Computed values

Σ19 (331)[1-10] symmetric tilt grain boundary in bcc Ta
functional: DFT (r2SCAN)
remark: this method missed its lab check; may depend on the cell's size
excess energy of the grain boundary per unit area: 1.347 J/m²
Vxs/A: 0.12 Å